Simulation summary

We ran MACE-MPA-0 (machine-learned potential) on Mn$_{3}$Ta$_{2}$Hf [I4/mmm] (56% unlike-species pairs, I4/mmm ordering) and found that its energy relative to the ordered P4/mmm structure is 1.768 meV/atom.

When Al$_{4}$NiPtCu$_{2}$ [Imma] is calculated with DFT (LDA) (remark: doubtful: it includes the strain energy of another functional's geometry), the energy relative to the ordered P4/mmm structure is -2.041 meV/atom.